1. tetragonal AsB₃P₂ (space group I4̄m2), neutral boron vacancy (next to 4 P), 30-atom supercell, referenced to the pure elements: DFT-r2SCAN defect formation energy 4.18 eV
2. FTl-I, isolated sheet, 4 monolayers: rev-vdW-DF2 (remark: doubtful) hole mass (harmonic mean over directions) 1.150 m_e